Computed values

- AgPd2Sn (P4/mmm): PET-OMAD-S (machine-learned potential) (remark: doubtful: the cell and its end members may not have kept one structure) energy relative to the composition-weighted average of Pd3Sn and Ag3Sn in their Pm-3m forms 11.81 meV atom⁻¹